crystal; space group; functional; remark; result
LuNi7O12; Im-3; r²SCAN; -; E_form -1.4 eV per atom
Li2HfTeO6; R3; derived from the RPA on the volume (on r2SCAN's orbitals); -; density (RPA) 6.58 g/cm3
CsKCoH3; P-1; r²SCAN; -; cell volume per atom 27 A^3/atom
Cs2AgVS4; Fddd; HSE06; -; E_form -1.1 eV per atom
ScCrS3 (10-12); P6322; r²SCAN; may be polar; surface energy σ 0.9 J/m^2
Cr4Ge3; C2/m; r²SCAN; -; "maximum local magnetic moment 3.44 μ_B; volume magnetization μ0M 0.00 T; unsigned degree of spin polarisation at EF 0.00 %; E(lowest non-FM order) − E(FM) -401.3 meV per magnetic atom"
Sr4ZnO5; Pca21; r²SCAN; -; calculated smallest valence-to-conduction band separation at the same k-point 2.07 eV
Zr5Co3C; P4/mmm; r²SCAN; -; "crystallographic density Dx 7.12 g/cm3; E_hull (compound itself excluded from the hull) 63 meV per atom; E_coh 5.98 eV per atom; DOS at EF 0.60 per eV per atom"